At the LDA on r²SCAN+rVV10 geometries level, a t-Hf₀.₅Zr₀.₅O₂ (001) slab in vacuum (P42/nmc, 4 cation layers) (indexing cell: 3.6 × 3.6 × 5.2 Å, cation order: alternating Hf/Zr planes, H₂O coverage: 2 per 26 Å² cell on each face) (remark: not checked against measurements; it may have no barrier to the lower form; sensitive to the arrangement of H; only metastable) shows an abs(E_vac(top face) − E_vac(bottom face)) of 0.53 eV. At the r²SCAN on r²SCAN+rVV10 geometries level, a free-standing (100) film of 6 cation layers cut from polar orthorhombic (Pca21) ZrO2 (polar axis c, with 1 × (O replaced by NH) on each face per 26 Å² cell) (remark: not checked against measurements; sensitive to the arrangement of H) shows an abs(E_vac(top face) − E_vac(bottom face)) of 0.00 eV. According to r²SCAN on r²SCAN+rVV10 geometries, a free-standing (011) film of 8 cation layers cut from antipolar orthorhombic (Pbca) HfO2 (indexed on a 10.0 × 5.2 × 5.0 Å cell, with 3 H2O taken up on each face per 72 Å² cell) (remark: not checked against measurements; sensitive to the arrangement of H) has an abs(E_vac(top face) − E_vac(bottom face)) of 0.01 eV.